Simulation summary

CdCuGe2As4 (space group I-4) ((001) in-plane biaxial strain of +2.4%) was studied in r²SCAN, where its theoretical band gap equals 0.0 eV. Cu2BaO3 (space group Cmmm) ((001) in-plane biaxial strain of -0.5%) was studied in GGA-PBEsol, where its density of states within about 0.2 eV of the Fermi level equals 0.301 states/eV per atom, its energy relative to the unstrained cell equals 0.948 meV/atom and its mean in-plane stress, positive in tension equals -1.661 GPa. BaCoGa6 (space group P4/mmm) was studied in r²SCAN, where its formation energy equals -0.3 eV/atom. Within MACE-MPA-0 (machine-learned potential), ZnFeSr2O6 (space group Fm-3m) (at 6 GPa) is found to have a volume of 12 Å³/atom. Within BEEF-vdW, hemusite (MoSnCu6S8) (at 4 GPa) is found to have a theoretical band gap of 0.9 eV. HfSc2ZnO6 (space group P-6m2) was studied in vdW-DF-cx (remark: doubtful: the gap is so narrow that the bands may be crossed or inverted), where its theoretical smallest direct gap equals 0.146 eV. W5Se8Te2 (space group P3m1) was studied in HSE (remark: doubtful: it includes the strain energy of another functional's geometry), where its formation energy equals -0.2 eV/atom. AuPd4In (space group Cmmm) was studied in PET-OMat-S (machine-learned potential) (remark: without LO-TO splitting), where its highest zone-center phonon frequency equals 180 cm-1. TiAl2MnO6 (space group R3) ((0001) in-plane biaxial strain of -1%) was studied in PBEsol+DMFT (remark: not the ground state), where its largest lasting moment of a d shell in the paramagnet equals 4.813 μB and its largest instantaneous moment of a d shell equals 4.832 μB. Within r²SCAN, NiCoCaGe2 (space group P42/mmc) is found to have a net magnetic moment of 0.2 μB/atom. Ti2TaSe6 (space group C2/m) was studied in rVV10, where its density of states within about 0.2 eV of the Fermi level equals 0.470 states/eV per atom. Within PBEsol+DMFT, Al3Ni2CoZr2Hf (space group Amm2) ((001) in-plane biaxial strain of -2%) is found to have a largest lasting moment of a d shell in the paramagnet of 0.151 μB, a largest instantaneous moment of a d shell of 1.353 μB and a mass enhancement of the quasiparticles of 1.126. SnO (space group Pca21) (uniaxial [100] strain of +3%) was studied in DSH, where its theoretical smallest direct gap equals 2.719 eV and its median energy of the optical transitions equals 5.375 eV. In experiments on unstrained SnO (P4/nmm), the smallest direct gap is 2.27 eV. Zn4S2SeTe (space group Pm) was studied in evGW0@r2SCAN, where its theoretical band gap equals 2.1 eV. Within PET-MAD-S 1.6 (machine-learned potential), Al3In3PSb5 (space group Pmm2) (remark: doubtful: it relaxed to a cell whose proportions differ from the given one's by over 8%; without LO-TO splitting) is found to have a highest zone-center phonon frequency of 311 cm-1. ZnLiKO2 (space group C2/m) was studied in MACE-MPA-0 (machine-learned potential), where its volume equals 13 Å³/atom. Within MACE-MPA-0 (machine-learned potential), ZnPb2Ge2O7 (space group P-421m) is found to have a volume of 16 Å³/atom. Sn2CaPbO6 (space group P4/mmm) was studied in MACE-MPA-0 (machine-learned potential), where its lowest optical phonon at the zone centre (negative if imaginary) equals -195.7 cm⁻¹. Within r²SCAN, WMnPbO6 (space group P312) (collinear uudd ordering) is found to have a largest spin moment on one atom of 2.813 μB and an energy relative to the parallel start of -0.942 meV per Mn atom. Within MACE-MPA-0 (machine-learned potential), Re3TiS4Se4 (space group P3m1) (remark: doubtful: it includes the strain energy of another functional's geometry) is found to have a formation energy of -0.4 eV/atom. Within optB88-vdW, Al2Pt3Co (space group P4mm) (remark: doubtful) is found to have a net magnetic moment of 0.1 μB/atom. Within GGA-PBEsol, KCO2H (space group Cmcm) ((100) in-plane biaxial strain of +1%) is found to have an onset of strong absorption (10 per μm) of 5.565 eV, a reflectance at 589 nm of 5.479 %, a refractive index at 589 nm of 1.611, an extinction coefficient at 589 nm of 0.000, a refractive index at 193 nm of 1.483 and an extinction coefficient at 193 nm of 0.675. Within GGA-PBEsol, AuV2 (space group C2/m) is found to have a volume of 14 Å³/atom. Co3Mo2Si Laves phase was studied in SOGGA, where its density of states within about 0.4 eV of the Fermi level equals 1.150 states/eV per atom.